Calculated properties

formula & space group & system & functional & strongest infrared line between 50 and 80 cm⁻¹ [cm⁻¹] & strength of the strongest infrared line between 50 and 80 cm⁻¹ [km/mol per formula unit] & strength per volume of all the infrared lines between 50 and 80 cm⁻¹ [km/mol per Å³] & share of the strongest infrared line between 50 and 80 cm⁻¹ in the strength of all [%] & highest vibration at Γ, without the longitudinal shift [cm⁻¹] \\
\hline
K4Zr3Se14 & C2/c & window: 50 80 & r2SCAN+rVV10 & 60 & 84 & 0.36 & 3 & 282 \\